Computed values

compound; functional; Bi-S bond length to the leaving ligand in the reactant [Å]; sum of Wiberg-Mayer bond orders to the leaving ligand; relaxed force constant (1/compliance constant) of the scissile bond [N/m]; sum of Bader atomic charges over the leaving ligand in the reactant [e]; electronic dissociation energy to unrelaxed fragments [kJ/mol]
gas-phase reaction BiMe2(SH) → BiMe2 + SH; PBE0-D3(BJ); 2.528; 0.92; 161; -0.43; 266